Computed values

## 4H-SiC (P63mc), Mg on Si's site next to interstitial F, 4H polytype, charge +1, spin 1, on the quasi-cubic site of Si, about Cs symmetry
DD-PBE0 on HSE06 geometries results
remark: such values missed their lab check; not corrected for spin contamination; D's sign means little
zero-field splitting D (spin-spin part only): 1394 MHz
size of the zero-field splitting E (spin-spin part only): 457 MHz